Crystal; Space group; Case; Method; Remark; Electron effective mass [electron masses]
Se; P3121; -; DFT (LDA); doubtful: the gap is so narrow that the bands may be inverted; 0.05
tetragonal Zn₅S₄Te; I-4m2; +0.5% (001) biaxial strain; DFT-PBEsol; -; 0.14
rhombohedral Li₂NbBiO₆; R-3; ε_[0001] = +3%, uniaxial; DFT-PBE; -; 0.71
tetragonal Cs₂NaInCl₆; P4/mmm; pressurized to 8 GPa; DFT-r2SCAN; -; 0.51